DFT results

a single Os adatom on bare α-Al2O3(0001) was studied in r²SCAN+rVV10, where its shortest adatom–O bond length at the saddle point of the hop with the lowest activation energy equals 2.33 Å, its vertical distance above the clean surface's outermost atom at the saddle of the minimum-barrier hop equals 1.78 Å, its Bader charge at the transition state for the most favourable hop equals -0.03 e and its unsigned Hirshfeld spin moment of the adatom in the transition state for the easiest hop equals 3.75 μB.